First-principles data

MACE-MPA-0 (machine-learned potential) predicts that the point defect Fe_{In} in InP (1/16 substitution) has a substitution energy of 1.14 eV.
r²SCAN+rVV10 gives Y on the Ra site in RaAl2Te4 in I422, No. 97 (on 1 of 4 sublattice sites) (remark: doubtful) a substitution energy of 2.48 eV.